Simulation summary

1. Hf₂AlSi₂ (Immm, #71): PET-MAD-S 1.6 (machine-learned potential) lowest q = 0 optical phonon frequency ν_opt (minus sign if imaginary) 90.55 cm⁻¹